Boltzmann equation in r²SCAN+rVV10, with Na's mass set to 39 predicts that NaAlSn4Ge (#1) (temperature: 300, mass of: Na, mass: 39.0) has a share of the lattice thermal conductivity that is tunnelling between modes at 300 K by the Boltzmann equation in r2SCAN, with one element's mass changed of 3.52 %, a share of the heat-carrying phonons' scattering that is by four-phonon collisions at 300 K by the Boltzmann equation in r2SCAN, with one element's mass changed of 12.8 %, a free path beyond which half of the heat is carried at 300 K by the Boltzmann equation in r2SCAN, with one element's mass changed of 63.9 nm, a lattice thermal conductivity along a at 300 K by the Boltzmann equation in r2SCAN, with one element's mass changed of 1.58 W/(m K), a lattice thermal conductivity along b at 300 K by the Boltzmann equation in r2SCAN, with one element's mass changed of 1.90 W/(m K) and a lattice thermal conductivity along c at 300 K by the Boltzmann equation in r2SCAN, with one element's mass changed of 1.84 W/(m K).
Boltzmann equation in r²SCAN, with Bi's mass set to 27 gives Bi2Al4O9 (#55) (temperature: 300, mass of: Bi, mass: 27.0) a share of the lattice thermal conductivity that is tunnelling between modes at 300 K by the Boltzmann equation in r2SCAN, with one element's mass changed of 5.89 %, a share of the heat-carrying phonons' scattering that is by four-phonon collisions at 300 K by the Boltzmann equation in r2SCAN, with one element's mass changed of 6.4 %, a free path beyond which half of the heat is carried at 300 K by the Boltzmann equation in r2SCAN, with one element's mass changed of 64.8 nm, a lattice thermal conductivity along a at 300 K by the Boltzmann equation in r2SCAN, with one element's mass changed of 9.67 W/(m K), a lattice thermal conductivity along b at 300 K by the Boltzmann equation in r2SCAN, with one element's mass changed of 11.04 W/(m K) and a lattice thermal conductivity along c at 300 K by the Boltzmann equation in r2SCAN, with one element's mass changed of 13.98 W/(m K).